Computed values

compound & symmetry & system & theory & ⟨ε⊥⟩ [%] \\
\hline
NaLiBe2Sb2 & P-3m1 & +2.4% uniaxial strain along [11-20] & DFT-PBEsol & -0.565 \\